Computed values

formula  space group  case  theory  remark  result
the aqueous cleavage of the Si-N bond of Si(SiH3)2(NH2)-NHSiH3 (a cluster model of silicon-rich nitride) by HF with H3O⁺  -  3 further explicit waters, etchant at 1 mol/L, its parts already together, associative path  ωB97M-V/SMD//B3LYP-D4  this method missed its lab check  electronic energy of the reactant complex relative to the isolated reactants -93.1 kJ/mol; relative electronic energy of TS1 (Si–F formation and 2 H transfers, separated reactants taken as zero) -81.3 kJ/mol; ΔE$_{el}$ (separated reactants → INT1 adduct) -124.1 kJ/mol; ΔE(TS2, H transfer) relative to separated reactants -115.1 kJ/mol; electronic energy change on forming the second intermediate (an adduct) from the isolated reactants -137.5 kJ/mol; E$_{elec}$(PC) rel. to isolated reactants -174.3 kJ/mol
clean Ge(001)-(2×1)  -  reaction N (adatom) + Ge (top layer) → N (top layer) + Ge (adatom) (an adatom's exchange into the top layer), 2.56 nm² cell  RPBE//r²SCAN+rVV10  not checked against measurements; its electronic state is in doubt; may be too high, as neighbouring dimers tilt alike at a saddle  reaction barrier, largest energy increase from a minimum to a saddle 0.32 eV; backward barrier, largest climb from a minimum to a saddle 0.42 eV
bare, unpassivated ($\bar{1}$11) surface of the monoclinic polymorph of HfO$_2$  -  O atom (bonded to C, and to Hf of the surface) of intact adsorbed acetone, coverage 0.76 per nm²  r²SCAN on r²SCAN+rVV10 geometries  a bond of the surface opens  atoms-in-molecules (AIM) charge on O in the ground state -1.24 e; QTAIM charge of O in the presence of the core hole, including the hole's charge -0.72 e; number of electrons gained by the adsorbate on core-hole formation from Bader analysis, which overestimates the charge transfer 0.34
surface-bound Ti(CH$_3$)Cl$_3$ on aluminum-terminated Al$_3$Ti(110)  -  -  detailed balance with unit sticking on r²SCAN+rVV10//rev-vdW-DF2  the same calculation in rev-vdW-DF2 missed its lab check on binding energies  log10 k$_{des}$(200 °C) in s⁻¹ -5.4; log10 k$_{des}$(300 °C) in s⁻¹ -1.2; log10 k$_{des}$(400 °C) in s⁻¹ 1.7
wurtzite AlN  No. 186  silicon-calcium pair (Si$_\text{Al}$–Ca$_\text{Al}$), charge +1, spin 1/2, about C1 symmetry, nucleus: N with 3 Al at 1.90 to 1.94 Å and 1 Ca at 2.22 Å, with the most spin  hybrid DFT (HSE06)  -  ¹⁴N principal hyperfine coupling constant (smallest in magnitude) -12.0 MHz; ¹⁴N principal hyperfine coupling constant (middle by magnitude) -12.1 MHz; A(¹⁴N) principal value (largest in magnitude) 95.3 MHz; core-polarization contribution to the ¹⁴N isotropic hyperfine coupling constant -35.6 MHz
amorphous Ga2O3  -  O atom (bonded to 3 Ga; 2.72 Å from the defect) at an O vacancy holding one H (charge -1; as H on metal; the missing O was bonded to 3 Ga; nearest metals Ga at 1.7 Å, Ga at 1.9 Å, Ga at 2.1 Å, Ga at 3.1 Å and Ga at 3.3 Å)  DFT (r2SCAN)  such values missed their lab check; a learned potential made the glass; metals trap two of the electrons; includes a lasting rearrangement of the glass  oxygen-17 quadrupolar coupling C_Q 5.62 MHz; EFG asymmetry parameter η 0.51
single hydrogen atom at an oxygen vacancy site in amorphous In-Sn-Zn oxide, cation ratio In:Sn:Zn = 1:1:1  -  mean over sites  HISS  a learned potential made the glass; not checked against measurements; leaves out levels buried in the valence band, so may be too shallow; some of its traps are shallow in r2SCAN, and may ionise in a larger cell  filled Kohn-Sham defect level relative to the conduction band minimum, charge -1 -1.16 eV
ZrHfO$_4$  No. 7  vacancy-lanthanum pair (V$_\text{O}$–La$_\text{Hf}$), polar orthorhombic phase, Hf and Zr in alternate (001) planes, charge -3, on the O site with 2 Hf at 2.04 to 2.13 Å and 1 Zr at 2.17 Å, atom: O with 2 Zr at 2.09 to 2.24 Å, 1 Hf at 2.14 Å and 1 La at 2.52 Å, 2.5 Å from the defect  r²SCAN ΔSCF  such values missed their lab check  O 1s BE shift referenced to the same crystallographic site in the pristine host -0.79 eV; O 1s core-level binding energy shift relative to the average over O sites in the perfect crystal -0.56 eV; initial-state contribution to the O 1s core-level shift relative to the same site in the perfect crystal -0.71 eV; core-hole screening component of the oxygen 1s XPS chemical shift vs. the same crystallographic site in the defect-free crystal -0.08 eV
bare hexagonal La2O3(0001)  -  C atom (bonded to 3 H and N; one of 6 alike) of intact adsorbed HfCp(NMe2)3, coverage 0.83 per nm²  r²SCAN on r²SCAN+rVV10 geometries  a little less sure, as it converged slowly  QTAIM charge of C in the presence of the core hole, including the hole's charge -0.76 e; number of electrons gained by the adsorbate on core-hole formation from Bader analysis, which overestimates the charge transfer 0.14
tetragonal (P42/nmc) phase of HfO$_2$ doped with Y on 12.5% of cation sites, with 3.12% of the O sites vacant for charge compensation  -  clamped to the polar phase's (111) plane at +2% biaxial strain, in its own lowest orientation, one quasi-random Hf28Y4O62 cell  r²SCAN+rVV10  this method missed its lab check; the tetragonal cell is distorted, and is tetragonal only on average  energy difference from the polar Pca2_1 film, E − E$_{film}$(Pca2_1) -11.4 meV per formula unit
Si diffusion along the coincidence interface of Ir(111) with Si-terminated 3C-SiC(111)  -  matched at 4:3 surface cells, rotated by 30°, SiC strained by 1.9% and 1.9%  DFT (r2SCAN)  this method missed its lab check; an idealized interface  Q along [$\bar{1}$01] (formation + migration) 3.19 eV; Q along [1$\bar{2}$1] (formation + migration) 3.19 eV; activation energy in the easiest direction minus the bulk value -0.03 eV; activation energy in the easiest direction minus the bulk value, plus the segregation energy -0.71 eV
GaF$_3$(01$\bar{1}$2) at its fivefold site  -  ligand transfer F* + SiCl3(CH3) → Cl* + SiFCl2(CH3), which hands Cl to a top Ga atom (originally bonded to 5 F), 2.01 nm² cell  ωB97M-V//r²SCAN+rVV10  r2SCAN+rVV10 missed its lab check on barriers  E$_a$ from the adsorbed state 0.40 eV; TS energy relative to separated reactants -0.45 eV; reverse reaction barrier with the products still adsorbed 1.00 eV
Y$_2$Si$_2$O$_7$ (amorphous)  -  reaction Si-O + NH3 → Si-NH2 + H-O of one molecule with one Si-O bond, mean over 3 typical bonds  r²SCAN+rVV10  this method missed its lab check on reaction energies; a learned potential made the glass; the search is unsure in glasses with a metal; at some sites it includes a lasting rearrangement of the glass  energy of the product minus that of the free molecule plus the empty glass 1.29 eV
amorphous Ga-Zn mixed oxide with a molar Ga-to-Zn ratio of 1:5  -  Zn atom (bonded to 3 O and 1 H; to 4 O without the defect; 2.15 Å from the defect) at an O vacancy holding one H (charge -1; as H on metal; the missing O was bonded to 1 Ga and 3 Zn; nearest metals Zn at 1.6 Å, Zn at 2.2 Å, Zn at 2.2 Å, Ga at 2.3 Å and Zn at 3.3 Å)  DFT (r2SCAN)  not checked against measurements; a learned potential made the glass; it may ionize in a larger cell; metals trap two of the electrons, and in HSE06 such forms are almost never as stable as charge +1; without the cell's charged background, about 0.2 eV higher per unit of positive charge; with the core hole its sign may differ  initial-state zinc 1s core-electron binding energy minus its mean value in the film without defects 0.76 eV; initial-state Zn 1s core-level shift (CLS) from the same atom's binding energy in the pristine structure 0.91 eV
(2×1) phase of Cl-covered Ge(001)  -  neutral Pb atom on Ge's site, 1.28 nm² cell  rev-vdW-DF2//r²SCAN+rVV10  r2SCAN+rVV10 missed its lab check  E$_{seg}$, 9th → 1st (outermost) layer (negative if favorable) -0.23 eV; layer-9-to-layer-2 segregation energy, negative values favour segregation -0.16 eV; segregation energy from the ninth to the third atomic layer (between the dimer rows), negative if favourable -0.19 eV; E$_{seg}$(9→3), site below a dimer row, negative = favourable -0.01 eV; energy of the atom in the fourth layer between the dimer rows relative to the ninth layer -0.15 eV; ΔE$_{seg}$ (L9 → L4, sub-dimer-row site), <0 favourable 0.09 eV
bare Si0.5Ge0.5(100), with buckled dimers (p(2×2))  -  one impact of a neutral 50 eV Ar atom, incident along the normal, on a line that passes 0.80 Å from Ge at the top and 1.81 Å from Ge 1.5 Å below the top, slab at 0 K, at the moment of the greatest force on the projectile  DFT (r2SCAN)  not checked against measurements; one trajectory, not a mean  potential energy V (zero for the slab at rest with the projectile far away) 21.71 eV
the reaction Ni(Me-amd)2* → Ni(Me-amd)* + Me-amd* on Ni/Si-terminated NiSi(111) precovered with 2.6 H per nm²  -  1.54 nm² cell, Me-amd: N,N'-dimethylacetamidinate  harmonic transition-state theory on optB88-vdW//rev-vdW-DF2  the same calculation in rev-vdW-DF2 missed its lab check on clean surfaces' barriers; the saddle has no imaginary mode on a rigid slab; may be too fast, as any rise to the separated fragments isn't counted  log10(k$_f$/s⁻¹) at 200 °C 9.4; log10(k$_f$/s⁻¹) at 300 °C 10.0; log10(k$_f$/s⁻¹) at 400 °C 10.4; log10 of the probability of reaction per impinging gas molecule at 300 °C, provided the layer does not block it 0.0
inverse spinel SnZn$_2$O$_4$  No. 91  silver interstitial (Ag$_\text{i}$)  hybrid DFT (HSE06)  the guest may have taken a host atom's site  minimum Ag–O interatomic distance in charge state +3 1.98 Å
amorphous InGaZnO4 (cooled at 3 K/ps)  -  O atom (bonded to 1 In, 1 Ga and 1 Zn at 1.82 to 2.07 Å) (the lower in coupling of 2 such), defect-free, quenched sample 6  DFT (r2SCAN)  such values missed their lab check; a learned potential made the glass  oxygen-17 quadrupolar coupling C_Q 4.71 MHz; EFG asymmetry parameter η 0.21
As-substituted Si$_3$Ge (P-4m2, 0.521% of Si atoms replaced, dopant density 1.9×10²⁰ cm⁻³)  -  ordered alloy, periodic array of neutral dopants, site beside 2 Si and 2 Ge, at the undoped r2SCAN lattice, site symmetry mm2, no spin-orbit coupling  TASK on r²SCAN geometries  not checked against measurements; another form is close in energy, and other methods may prefer it; the sampled k-points may miss some valleys  penetration of the Fermi level into the conduction band 0.264 eV
the aqueous half-reaction [TiOCl2(OH)(H2O)2]⁻ + H⁺ + e⁻ ⇌ [TiCl2(OH)2(H2O)2]⁻  -  -  LC-ωPBE-D3(BJ)/SMD//B3LYP-D4 with no outer waters  the same calculation in ωB97M-V/SMD missed its lab check; the method's mean absolute error on like measurements is 0.44 V  E°_red (vs. SHE) -0.05 V
amorphous In-Zn mixed oxide with a molar In-to-Zn ratio of 1:2  -  Zn atom (bonded to 4 O; 2.50 Å from the defect) at interstitial H (charge -1; as H on metal; nearest metals Zn at 1.6 Å, Zn at 1.8 Å, Zn at 2.5 Å, In at 2.9 Å and Zn at 3.3 Å)  LAK on r²SCAN geometries  such values missed their lab check; a learned potential made the glass; usually not the lowest form at this charge  ⁶⁷Zn NMR quadrupolar coupling parameter C_Q 23.0 MHz
reaction 4 Ru(Me-amd)2(CO)2(g) + 3 SiCl4(g) + 10 H2(g) → Ru4Si3(s) + 8 CH3NCCH2(g) + 4 C2H4(g) + 8 CO(g) + 12 HCl(g) + 8 NH3(g)  -  Me-amd: N,N'-dimethylacetamidinate  ωB97M-V with measured sublimation enthalpies and rev-vdW-DF2's formation energy of the solid  this method missed its lab check  reaction enthalpy at 298 K 19.17 eV
C on Ga's site with added H near the interface of Al2O3 on GaN(0001)  -  3.3 Å into the GaN from interface 1, the Ga face, (0001), of GaN against Al2O3  hybrid DFT (HSE06)  one site in one model; the passivant doesn't stay bonded at the defect; this method missed its lab check  Fermi contact coupling of 14N at the atom carrying the most spin, charge state +5 36.0 MHz